{"formula": "Pb2SSe", "sg": "Pmn21, No. 31", "xc": "MACE-MPA-0 (machine-learned potential)", "formation energy from the elements [eV atom⁻¹]": -0.56}
{"formula": "Sr2TiSnO6", "sg": "P4/mmm, No. 123", "xc": "PBE", "formation energy from the elements [eV atom⁻¹]": -2.66}